Computed values

Zn/Ti co-substituted wurtzite GaN with cation-site fractions of 4.17% Zn and 4.17% Ti (stress-free, Ga₄₄Zn₂Ti₂N₄₈ SQS supercell, one configuration, monodomain) was studied in r²SCAN (remark: the same calculation in r2SCAN+rVV10 missed its lab check), where its piezoelectric modulus d33 equals 2.7 pm/V, its piezoelectric modulus d31 equals -1.4 pm/V, its piezoelectric modulus d15 equals -2.7 pm/V and its d33,f (clamped film, along c) equals 1.97 pm/V. Within r²SCAN, polar orthorhombic (Pca21) Hf0.5Zr0.5O2 with Dy on 18.8% of the cation sites and compensating vacancies on 4.69% of the O sites (stress-free, one quasi-random Hf13Zr13Dy6O61 cell, single domain, axis 1 the long one and 3 along the polarization as counted from fluorite) (remark: not checked against measurements; the polar phase is strongly distorted; a more distorted form of the stress-free polar phase is lower; uncertain, as one strain is very soft; functionals disagree widely) is found to have a piezoelectric modulus d33 of -0.5 pm/V. wurtzite GaN with Y on 41.7% of the cation sites (stress-free, one quasi-random Ga28Y20N48 cell, single domain) was studied in HSE06 (remark: the same calculation in r2SCAN+rVV10 missed its lab check), where its piezoelectric modulus d33 equals 23.2 pm/V, its piezoelectric modulus d31 equals -9.8 pm/V, its piezoelectric modulus d15 equals -5.3 pm/V and its d33,f (clamped film, along c) equals 10.98 pm/V. Ca/Ti co-substituted wurtzite Al₀.₆₇Sc₀.₃₃N with cation-site fractions of 2.08% Ca and 2.08% Ti (stress-free, Al₃₀Sc₁₆TiCaN₄₈ SQS supercell, one configuration, monodomain) was studied in LDA (remark: the same calculation in r2SCAN+rVV10 missed its lab check), where its piezoelectric modulus d33 equals 39.5 pm/V, its piezoelectric modulus d31 equals -13.8 pm/V, its piezoelectric modulus d15 equals -2.6 pm/V and its d33,f (clamped film, along c) equals 17.16 pm/V. La–Ti co-doped polar o-phase ZrO₂ (Pca2_1) with La on 6.25% and Ti on 3.12% of cation sites, compensated by vacancies on 1.56% of O sites (σ = 0, Zr₂₉La₂TiO₆₃ SQS (one configuration), monodomain, direction 1 = longest axis, direction 3 = +P defined from the fluorite structure) was studied in LDA (remark: not checked against measurements), where its piezoelectric modulus d33 equals -4.0 pm/V, its piezoelectric modulus d31 equals 0.0 pm/V, its piezoelectric modulus d32 equals -3.5 pm/V, its piezoelectric modulus d15 equals -1.9 pm/V, its piezoelectric modulus d24 equals 10.7 pm/V and its d33,f (clamped film, along c) equals -5.28 pm/V. Within r²SCAN, Mg/Hf co-substituted wurtzite AlN with cation-site fractions of 12.5% Mg and 12.5% Hf (stress-free, Al₃₆Mg₆Hf₆N₄₈ SQS supercell, one configuration, monodomain) (remark: the same calculation in r2SCAN+rVV10 missed its lab check) is found to have a piezoelectric modulus d33 of 14.4 pm/V, a piezoelectric modulus d31 of -5.1 pm/V, a piezoelectric modulus d15 of -2.3 pm/V and a d33,f (clamped film, along c) of 9.45 pm/V. Within HSE06, Y–Sc co-doped polar o-phase Hf₀.₅Zr₀.₅O₂ (Pca2_1) with Y on 6.25% and Sc on 6.25% of cation sites, compensated by vacancies on 3.12% of O sites (σ = 0, Hf₁₄Zr₁₄Y₂Sc₂O₆₂ SQS (one configuration), monodomain, direction 1 = longest axis, direction 3 = +P defined from the fluorite structure) (remark: not checked against measurements; the polar phase is strongly distorted; functionals disagree widely) is found to have a piezoelectric modulus d33 of 5.8 pm/V and a d33,f (clamped film, along c) of 5.04 pm/V. indium-doped wurtzite AlN (8.33% of cation sites) with dopants filling consecutive basal planes in turn (Al₄₄In₄N₄₈ supercell, zero stress, monodomain) was studied in HSE06 (remark: the same calculation in r2SCAN+rVV10 missed its lab check), where its piezoelectric modulus d33 equals 5.1 pm/V, its piezoelectric modulus d31 equals -2.2 pm/V, its piezoelectric modulus d15 equals -3.1 pm/V and its d33,f (clamped film, along c) equals 3.85 pm/V.